First-principles data

compound & case & functional & lowest eigenvalue of the elastic dipole tensor in charge state 0 (positive for lattice expansion) [eV] & P$_{2}$ (q = 0), elastic dipole tensor eigenvalue with P$_{1}$ ≤ P$_{2}$ ≤ P$_{3}$ (positive for expansion) [eV] & largest principal value of the elastic dipole tensor in charge state 0 (positive for lattice expansion) [eV] \\
\hline
diamond cubic Si & As-B pair (AsSi–BSi), lowest-energy configuration for each charge state & HSE & -9.7 & -9.7 & -9.1 \\